AuInO₂ in No. 166 by DFT (PBEsol) => density of states within about 0.2 eV of the Fermi level 0.174 states/eV per atom, mean Fermi velocity 1.917 10⁵ m/s
WAsI in No. 187, on the lattice of WPI by DFT (PBE) => density of states within about 0.2 eV of the Fermi level 0.710 states/eV per atom
Cu₆AlPb in No. 25 by DFT (PBEsol) => density of states within about 0.2 eV of the Fermi level 0.297 states/eV per atom
ZrMoC₂ in No. 166, at 9 GPa by MS2 => density of states within about 0.2 eV of the Fermi level 0.306 states/eV per atom, mean Fermi velocity 5.186 10⁵ m/s
β-tin Ge in I41/amd by DFT (PBEsol) => density of states within about 0.2 eV of the Fermi level 0.393 states/eV per atom, mean Fermi velocity 13.64 10⁵ m/s, energy relative to the diamond structure 149.9 meV/atom
Pt2Mo-type VNi₂ in No. 71, -1.5% biaxial strain in the (100) plane, other dimensions held by DFT-LDA (remark: doubtful: the average over energy may be far from the value at the Fermi level itself, and can even change the other way) => density of states within about 0.2 eV of the Fermi level 0.803 states/eV per atom
CaAgZn2 in Fm-3m by DFT (PBE) => density of states within about 0.2 eV of the Fermi level 0.502 states/eV per atom, mean Fermi velocity 6.513 10⁵ m/s
ordered Sn₀.₇₅Si₀.₂₅ in No. 160 by optB88-vdW (remark: doubtful) => density of states within about 0.2 eV of the Fermi level 0.076 states/eV per atom
SrFe₂HfO₆ in No. 155 by DFT-LDA => density of states within about 0.2 eV of the Fermi level 0.414 states/eV per atom, spin polarisation near the Fermi level -75.44 %, largest spin moment on one atom 2.525 μB
bcc Ta, at 3 GPa by revPBE => density of states within about 0.2 eV of the Fermi level 1.345 states/eV per atom, mean Fermi velocity 5.863 10⁵ m/s
NbSbBr in No. 156, +1% biaxial strain in the (0001) plane by PBE+D3(BJ) => density of states within about 0.2 eV of the Fermi level 0.768 states/eV per atom, mean Fermi velocity 3.266 10⁵ m/s, energy relative to the unstrained cell 2.458 meV/atom, mean in-plane stress, positive in tension 1.554 GPa
h-TiAl₂, +0.75% uniaxial strain along [001] by r2SCAN meta-GGA => density of states within about 0.2 eV of the Fermi level 0.402 states/eV per atom
SnNiPF in P4/mmm by DFT (PBE) => density of states within about 0.2 eV of the Fermi level 1.068 states/eV per atom, mean Fermi velocity 2.319 10⁵ m/s, spin polarisation near the Fermi level -79.55 %, largest spin moment on one atom 0.715 μB
Be5Pd in F-43m, +1% biaxial strain in the (110) plane, other dimensions held by DFT (PBE) => density of states within about 0.2 eV of the Fermi level 0.156 states/eV per atom, energy relative to the unstrained cell 2.065 meV/atom, mean in-plane stress, positive in tension 3.614 GPa
cubic perovskite BaMoO₃, -2% biaxial strain in the (110) plane by rev-vdW-DF2 (remark: doubtful: the k-mesh, or the interpolation on it, may be too coarse) => density of states within about 0.2 eV of the Fermi level 0.381 states/eV per atom
Au4PbSiP2Bi2 in Amm2, on the lattice of Au4PbSiP2Sb2 by DFT (PBEsol) => density of states within about 0.2 eV of the Fermi level 0.356 states/eV per atom
KLaZrNbO₆ in No. 216, at 5 GPa by DFT (PBEsol) => density of states within about 0.2 eV of the Fermi level 0.233 states/eV per atom
Cs₃Bi₂ in No. 15 by DFT (PBE) => density of states within about 0.2 eV of the Fermi level 1.235 states/eV per atom
SrZn₂Ge₂ in No. 139, at 1 GPa by DFT (PBEsol) => density of states within about 0.2 eV of the Fermi level 0.234 states/eV per atom
SiMo in Pm-3m by r2SCAN meta-GGA => density of states within about 0.2 eV of the Fermi level 1.114 states/eV per atom, mean Fermi velocity 4.477 10⁵ m/s
CoAl in No. 198, +2.4% biaxial strain in the (111) plane by DFT (PBEsol) => density of states within about 0.2 eV of the Fermi level 0.846 states/eV per atom, energy relative to the unstrained cell 12.28 meV/atom, mean in-plane stress, positive in tension 6.714 GPa
Ba₂TiNbS₆ in No. 164 by DFT-LDA (remark: doubtful) => density of states within about 0.2 eV of the Fermi level 0.111 states/eV per atom
PtNiSi₂ in No. 26, +2% biaxial strain in the (010) plane by DFT-LDA => density of states within about 0.2 eV of the Fermi level 0.227 states/eV per atom, energy relative to the unstrained cell 9.449 meV/atom, mean in-plane stress, positive in tension 5.695 GPa
IrRh₂Sn in No. 139, +3.6% uniaxial strain along [001] by DFT-LDA => density of states within about 0.2 eV of the Fermi level 1.221 states/eV per atom, mean Fermi velocity 2.180 10⁵ m/s
AlCu in No. 221 by DFT (PBE) => density of states within about 0.2 eV of the Fermi level 0.343 states/eV per atom, mean Fermi velocity 8.977 10⁵ m/s, energy relative to the C2/m structure 71.24 meV/atom
CuBiN₂ in No. 122 by DFT (PBE) => density of states within about 0.2 eV of the Fermi level 0.442 states/eV per atom
GaBSb₂ in No. 160 by DFT (PBE) (remark: doubtful) => density of states within about 0.2 eV of the Fermi level 0.044 states/eV per atom
BeSiN₂ in No. 187 by r2SCAN meta-GGA => density of states within about 0.2 eV of the Fermi level 0.068 states/eV per atom
TiCr3Al2C2 in P3m1 by r²SCAN+rVV10 => density of states within about 0.2 eV of the Fermi level 0.537 states/eV per atom
NiCu in No. 129 by DFT (PBEsol) => density of states within about 0.2 eV of the Fermi level 1.074 states/eV per atom, mean Fermi velocity 2.662 10⁵ m/s, spin polarisation near the Fermi level -57.46 %, largest spin moment on one atom 0.403 μB
Cr₂FeRuN in No. 123 by DFT (PBE) => density of states within about 0.2 eV of the Fermi level 1.263 states/eV per atom, shear modulus (Hill average) 167.3 GPa, Young's modulus (Hill average) 422.5 GPa, elastic constant C11 566.5 GPa, elastic constant C12 162.0 GPa, elastic constant C13 162.6 GPa
Cd₅Al₃ in No. 38, -1% biaxial strain in the (001) plane by DFT-LDA => density of states within about 0.2 eV of the Fermi level 0.353 states/eV per atom